otherwise H-covered Si(001)-2×1, band of the Si-Si stretch of SiH3 bonded to Si (mixed with the motion of the slab's own bonds; one mode per cell) at the reacting site after the step Si2H6(g) → SiH3* + SiH3* (at the two atoms of one dimer (bare Si and bare Ge)), 2.4 nm² cell | r²SCAN+rVV10 (remark: the product may have lower forms) | mean bond length ⟨r⟩ of the stretching bonds: 2.347 angstrom | interatomic force constant along the bond axis, from the Cartesian Hessian: 8.8 eV/Å² | relative contribution of the named vibration to the band: 72 %
hydroxylated ($\bar{1}$11) face of monoclinic-phase HfO$_2$ with singly coordinated OH at 2.3 nm⁻² and bridging OH at 2.3 nm⁻², band of the Mo-Cl stretch of Cl bonded to Mo (mixed with the skeletal bend at Hf bonded to seven O; 2 modes per cell) at the reacting site after the step O-H* + MoO2Cl2 → O-MoO2Cl* + HCl, 1.3 nm² cell | GGA-PBEsol (remark: the product may have lower forms) | mean bond length ⟨r⟩ of the stretching bonds: 2.262 angstrom
amorphous SiO2 with 4.1 OH per nm², band of the O-H stretch of OH bonded to Si (one mode per cell) at the reacting site after the step O-H* + SiH3(NiPr2) → O-SiH3* + HNiPr2, 1.5 nm² cell | GGA-PBEsol (remark: one small patch, and a learned potential made the glass; the product may have lower forms) | mean bond length ⟨r⟩ of the stretching bonds: 0.979 angstrom
clean alpha-Al$_2$O$_3$ (0001), band of the antisymmetric C-H stretch of CH3 bonded to Si (the lower in wavenumber of 2 such; 2 modes per cell) at the reacting site after the step SiMe3(NMe2) → SiMe3* + NMe2*, 1.4 nm² cell | rev-vdW-DF2 (remark: the product may have lower forms) | mean bond length ⟨r⟩ of the stretching bonds: 1.104 angstrom